formula & space group & theory & shear modulus μ [GPa] & Young's modulus [GPa] & lateral contraction ratio ν & crystallographic density D$_x$ [g/cm^3] & bulk modulus [GPa] & universal anisotropy \\
\hline
tetragonal As$_5$Co$_5$Nb$_4$ & #82 & r2SCAN & 88.1 & 225 & 0.28 & 7.79 & 170 & 0.01 \\
monoclinic C$_3$H$_3$CuN$_2$ & #14 & r2SCAN+rVV10 & 3.8 & 10.4 & 0.39 & 1.96 & 12.3 & 14 \\